First-principles data

We ran r2SCAN on Mg3Zn2O5 (space group I4/mmm) and found that its calculated density is 4.97 g/cm^3, its ΔE vs. competing phases is 38 meV/atom and its cohesive energy Ec is 4.63 eV per atom. When Tl4GeO4 (space group No. 88) is calculated with r2SCAN, the conduction-band density of states effective mass is 0.76 m_0, the minimum directional electron effective mass is 0.47 m_0, the largest principal value of the conduction-band effective mass tensor is 0.49 m_0, the energy separation to the next conduction band at the CBM is 0.07 eV, the valence-band DOS effective mass is 1.99 m_0 and the mh* along the lightest direction is 1.22 m_0.